First-principles data

formula, space group, method, remark, result
orthorhombic Sc5Zr3, Amm2, DFT-r2SCAN, the magnetic order is undecided, maximum local moment m_max 0.19 μ_B; net magnetization 0.10 T; absolute spin polarisation at the Fermi level 16 %; E(lowest non-FM order) − E(FM) 1 meV per magnetic atom
tetragonal BaAgCuGeS4, I-4, DFT-HSE06, -, formation enthalpy -0.93 eV atom⁻¹